{"formula": "AuSn4(010) (Ccce) on NaBr(100) (Fm-3m)", "xc": "r2SCAN+rVV10", "closest atomic contact across the interface [Å]": 3.20, "interface dipole potential step ΔV [eV]": 0.325}
{"formula": "Fm-3m ErSb(100) on P63/mmc V2AlC(10-10)", "xc": "r2SCAN+rVV10", "work of separation per unit area [J/m²]": 1.29, "closest atomic contact across the interface [Å]": 2.51, "V_CPD [eV]": -0.235}
{"formula": "Mo(110) on top of Y2SiO5(−111)", "xc": "r2SCAN+rVV10", "interfacial separation [Å]": 1.47}
{"formula": "Li2Te(110) (Fm-3m) on BaS(100) (Fm-3m), lattice match 2", "xc": "r2SCAN+rVV10", "work of separation per unit area [J/m²]": 0.421, "closest atomic contact across the interface [Å]": 2.36, "interface dipole potential step ΔV [eV]": 0.808}
{"formula": "NaSbO3/AgSb0.25Nb0.75O3 (substrate: NdGaO3(001))", "xc": "a dielectric-dependent hybrid + spin-orbit coupling", "remark": "this method failed a lab check: barrier for electrons", "conduction band offset of the second layer with respect to the first layer [eV]": 0.498}
{"formula": "CaGaGeN3", "sg": "Cc", "xc": "a fit to the RPA's screening (on r2SCAN's bands)", "screening parameter [Å⁻¹]": 1.38}
{"formula": "Ag2SO4(001) (Fddd)/Si2N2O(010) (Cmc2_1) heterojunction", "xc": "r2SCAN+rVV10 with HSE06 band edges", "valence band offset of the film with respect to the substrate [eV]": 0.371, "conduction band offset of the film with respect to the substrate [eV]": -3.12}
{"formula": "Zn4In2O7", "sg": "P6_3/mmc", "xc": "r2SCAN meta-GGA", "magnetic moment per atom [μB per atom]": 0.00}
{"formula": "Fe(110) on top of Ca-terminated CaSnO3(010)", "xc": "r2SCAN+rVV10", "remark": "this method failed a lab check: a work of adhesion's change between two substrates", "interface separation energy [J/m²]": 1.42, "W_ad (capped at 2γ_metal) [J/m²]": 1.42, "Young–Dupré contact angle [deg]": 120}
{"formula": "Zr4InSi4", "sg": "Immm", "xc": "r2SCAN meta-GGA", "formation energy from the elements [eV atom⁻¹]": -0.72}
{"formula": "ZrS2 monolayer/Sb(01-12) interface", "xc": "r2SCAN+rVV10 with HSE06 band edges", "remark": "this method failed a lab check: a barrier's change between two contacts, against spectra", "electron injection barrier [eV]": 0.267, "hole injection barrier [eV]": 1.72}
{"formula": "Fm-3m Ag(110) on Pm-3m CsBr(110)", "xc": "r2SCAN+rVV10 with HSE06 band edges", "remark": "this method failed a lab check: a barrier's change between two metals on one substrate", "electron injection barrier [eV]": 2.37, "hole injection barrier [eV]": 3.20}
{"formula": "LuBO3", "sg": "P3_1", "xc": "r2SCAN meta-GGA", "formation energy from the elements [eV atom⁻¹]": -3.25}
{"formula": "Ti(10-10) (P6_3/mmc) on BaSnO3(100) (Pm-3m)", "xc": "r2SCAN+rVV10", "closest atomic contact across the interface [Å]": 1.87}
{"formula": "NbC(100) (Fm-3m) on PtSe2(0001) (P-3m1)", "xc": "r2SCAN+rVV10", "work of separation per unit area [J/m²]": 0.959, "closest atomic contact across the interface [Å]": 2.79, "V_CPD [eV]": -1.23}
{"formula": "NbFeSb(110) (F-43m) on La2O2Se(01-11) (P-3m1)", "xc": "r2SCAN+rVV10", "work of separation per unit area [J/m²]": 1.28, "closest atomic contact across the interface [Å]": 1.97, "interface dipole potential step ΔV [eV]": 0.837}
{"formula": "β-In0.25Ga1.75O3/β-Al0.5In0.25Ga1.25O3 on β-Al0.5In0.25Ga1.25O3(010)", "xc": "a dielectric-dependent hybrid + spin-orbit coupling", "remark": "this method failed a lab check: barrier for holes", "valence band offset of the first layer with respect to the second layer [eV]": -0.122}
{"formula": "ZnS(110) (F-43m)/GdScO3(100) (Pnma) heterojunction", "xc": "r2SCAN+rVV10 with HSE06 band edges", "remark": "4f levels left out", "valence band offset of the film with respect to the substrate [eV]": 1.61, "conduction band offset of the film with respect to the substrate [eV]": -1.26}
{"formula": "P63/mmc Ta2AlC(0001) on P63mc AlN(10-10), fit 4", "xc": "r2SCAN+rVV10 with HSE06 band edges", "remark": "this method failed a lab check: a barrier's change between two metals on one substrate", "electron injection barrier [eV]": 2.45, "hole injection barrier [eV]": 3.20}
{"formula": "CsF(110) (Fm-3m) on K2S3(100) (Cmc2_1)", "xc": "r2SCAN+rVV10", "work of separation per unit area [J/m²]": 0.231, "closest atomic contact across the interface [Å]": 2.50, "interface dipole potential step ΔV [eV]": -1.52}
{"formula": "BeTe(110) (F-43m) on GaP(110) (F-43m)", "xc": "r2SCAN+rVV10", "work of separation per unit area [J/m²]": 1.63, "closest atomic contact across the interface [Å]": 2.13, "interface dipole potential step ΔV [eV]": -0.173}
{"formula": "CuS2(100) (Pa-3) on BeS(110) (F-43m)", "xc": "r2SCAN+rVV10", "remark": "this method failed a lab check: work of separation", "work of separation per unit area [J/m²]": 0.195}
{"formula": "Hf4Ta2AlC5", "sg": "P6_3/mmc", "xc": "r2SCAN meta-GGA", "bulk modulus B [GPa]": 220}
{"formula": "Mo(100) (Im-3m) on ZrO2(001) (P4_2/nmc), lattice match 2", "xc": "r2SCAN+rVV10", "closest atomic contact across the interface [Å]": 2.03, "interface dipole potential step ΔV [eV]": -0.560}